InGaO₃ (R3̄, rhombohedral), (101̄1) slab, slab thickness = 8.6 Å by DFT (PBE) -> valence band maximum below the vacuum level 6.44 eV
Si₅C₃Ge₂ (C2, monoclinic), (100) slab, slab thickness = 11.4 Å by r2SCAN meta-GGA (remark: doubtful: the cells may differ in a second way, such as a distortion that only some of them made, so their differences needn't come from the stated change) -> valence band maximum below the vacuum level 4.70 eV
boron nitride (P6̄m2, hexagonal), two-dimensional crystal, N = 2 layers by optB88-vdW (remark: doubtful) -> valence band maximum below the vacuum level 6.06 eV
alpha-quartz silica (P3₁21, trigonal), (0001) slab, slab thickness = 5.5 Å by PW91 -> valence band maximum below the vacuum level 8.08 eV [experimental value: SiO2 (amorphous): ionisation energy = 9.4 eV]
SnSiO₄ (P4̄2₁m, tetragonal), (001) slab, slab thickness = 11.9 Å by DFT (PBE) -> valence band maximum below the vacuum level 5.27 eV
MgCdZn2O4 (P3m1), (11-20) surface, 6.7 Å film by PBEsol+D3(BJ) -> valence band maximum below the vacuum level 5.87 eV
rutile germanium dioxide, (100) slab, slab thickness = 11.1 Å by DFT (PBEsol) -> valence band maximum below the vacuum level 8.34 eV
Hg₂ZnTe₃, film, in (010) orientation,, slab thickness ca. 13 Å, Miller indices {110} in the underlying cubic lattice, Se substitution at the outermost Te positions by r²SCAN+D3(BJ)-ATM -> valence band maximum below the vacuum level 5.18 eV
cesium hexafluorosilicate (Fm3̄m, cubic), (110) slab, slab thickness = 9.4 Å by r2SCAN meta-GGA -> valence band maximum below the vacuum level 8.21 eV
In₂GaSe₂S, two-dimensional crystal by PBE+D3 (remark: doubtful) -> valence band maximum below the vacuum level 5.74 eV
GaAl₂Sb₃ (P3m1, trigonal), (112̄0) slab, slab thickness = 8.7 Å by SCAN -> valence band maximum below the vacuum level 4.94 eV
zinc blende copper(I) bromide, (110) slab, slab thickness = 15.8 Å by r2SCAN meta-GGA (remark: doubtful: the cells may differ in a second way, such as a distortion that only some of them made, so their differences needn't come from the stated change) -> valence band maximum below the vacuum level 5.24 eV
GeSiO₄ (C222₁, orthorhombic), (110) slab, slab thickness = 10.1 Å by DFT (PBE) -> valence band maximum below the vacuum level 8.36 eV
GaAlNAs (P3m1, trigonal), (112̄0) slab, slab thickness = 7.2 Å by DFT (PBE) -> valence band maximum below the vacuum level 5.03 eV
InAlSb₂ (P3m1, trigonal), (112̄0) slab, slab thickness = 6.7 Å by WC -> valence band maximum below the vacuum level 5.02 eV
GaAlNP (P3m1, trigonal), (112̄0) slab, slab thickness = 5.3 Å by DFT (PBE) -> valence band maximum below the vacuum level 5.41 eV